Calculations on a (100) film of CrRh3 (about 8 Å thick) with LDA yield a work function of 5.0 eV. With r²SCAN, we obtain for Al4LaSc in F-43m a lattice constant a of 7.876 Å. Calculations on a neutral Pd interstitial in Ba4PdSeI2 in P2/m (32-atom cell, from the pure elements) with HSE06 (remark: doubtful: it includes the strain energy of another functional's geometry) yield a formation energy E_f of -0.5 eV. Calculations on a CuNi(10-10) slab in P63/mmc (8.6 Å slab) with r²SCAN (remark: doubtful) yield a work function of 4.8 eV. Calculations on an AlIrRuTi(1 1 0) slab in F-43m (6.4 Å slab) with r²SCAN+SOC yield a specific surface energy of 2.8 J m⁻². With SevenNet-l3i5 (machine-learned potential), we obtain for a neutral strontium vacancy defect in CaIn2Pd4Sr in P-6m2 (relative to the pure elements, supercell of 32 atoms) a formation energy E_f of 2.7 eV. With LDA, we obtain for the (001) surface of Sn4S5 in I4/m (8.3 Å film) (remark: doubtful: it includes the strain energy of another functional's geometry) a specific surface energy of 0.4 J m⁻². With optPBE-vdW, we obtain for a La3Sn2Zn2(1 0 0) slab in Immm (8.9 Å slab) a density of electronic states g(E) within roughly 0.2 eV on either side of the Fermi level of 1.207 states/eV per atom.